Ni₃VSe₄ (P4̄3m, cubic) / PBEsol+DMFT / maximum long-time d-shell magnetic moment in the paramagnetic phase: 0.268 μB / largest instantaneous d-shell magnetic moment: 1.832 μB
VCrP₂O₈F₂ (P1̄, triclinic), neutral P monovacancy (v_{P}), supercell of 28 atoms / PBEsol+DMFT / maximum long-time d-shell magnetic moment in the paramagnetic phase: 1.068 μB / largest instantaneous d-shell magnetic moment: 1.821 μB
Zr2Rh2In (P4/mbm) / PBEsol+DMFT / maximum long-time d-shell magnetic moment in the paramagnetic phase: 0.030 μB / largest instantaneous d-shell magnetic moment: 1.209 μB
NbTa₂C₃ (P3̄m1, trigonal), (101̄0) facet, 8.2 Å thick layer / PBEsol+DMFT / maximum long-time d-shell magnetic moment in the paramagnetic phase: 0.069 μB / largest instantaneous d-shell magnetic moment: 1.658 μB / mass enhancement factor: 1.011
Sr3Co2O4Cl2, (101) film, about 8 Å thick, with Fe for the outermost Co / PBEsol+DMFT / maximum long-time d-shell magnetic moment in the paramagnetic phase: 3.805 μB / largest instantaneous d-shell magnetic moment: 3.832 μB
RhNb (P4/mmm, tetragonal) / PBEsol+DMFT / maximum long-time d-shell magnetic moment in the paramagnetic phase: 0.110 μB / largest instantaneous d-shell magnetic moment: 1.728 μB
CuAgO₂ (P6₃/mmc, hexagonal), neutral Ag monovacancy (V_{Ag}), supercell of 32 atoms / PBEsol+DMFT / maximum long-time d-shell magnetic moment in the paramagnetic phase: 0.529 μB / largest instantaneous d-shell magnetic moment: 1.001 μB
Ba3NiGe2O8 (P-3m1), N substituting for O (5-fold site), 1 in 16 / PBEsol+DMFT / maximum long-time d-shell magnetic moment in the paramagnetic phase: 1.872 μB / largest instantaneous d-shell magnetic moment: 1.907 μB
Co2NiCu2 (I4mm), (110) surface, 3.5 Å film / PBEsol+DMFT / maximum long-time d-shell magnetic moment in the paramagnetic phase: 1.584 μB / largest instantaneous d-shell magnetic moment: 1.830 μB / mass enhancement factor: 4.772
GaCrTaC (P6̄m2, hexagonal), neutral Ga antisite on the Cr site (Ga_{Cr}), supercell of 32 atoms / PBEsol+DMFT / maximum long-time d-shell magnetic moment in the paramagnetic phase: 0.786 μB / largest instantaneous d-shell magnetic moment: 2.116 μB
Z-phase CrNbN, W substituting for Nb (W_{Nb}), 1-in-8 replacement / PBEsol+DMFT / maximum long-time d-shell magnetic moment in the paramagnetic phase: 0.150 μB / largest instantaneous d-shell magnetic moment: 1.909 μB
IrNiCuS₄ (Imma, orthorhombic), neutral Cu monovacancy (V_{Cu}), supercell of 28 atoms / PBEsol+DMFT / maximum long-time d-shell magnetic moment in the paramagnetic phase: 0.106 μB / largest instantaneous d-shell magnetic moment: 1.117 μB